First-principles data

Calculations on neutral V_Co in HfCo2P2 [P-3m1] (relative to the pure elements, supercell of 30 atoms) with PET-OMat-S (machine-learned potential) yield a formation energy of 1.41 eV.
With SevenNet-l3i5 (machine-learned potential), we obtain for a neutral Zn vacancy in MgCdZnSe3 [Cm] (36-atom cell, from the pure elements) a formation energy of 2.97 eV.
With PBEsol, we obtain for a neutral Zr vacancy in Zr2RuGe2 [P4/mbm] (30-atom cell, from the pure elements) a formation energy of 3.35 eV.
With r²SCAN, we obtain for neutral V_Sn in Sc2ZnSnN4 [Pm] (relative to the pure elements, supercell of 32 atoms) (remark: doubtful) a formation energy of 6.96 eV.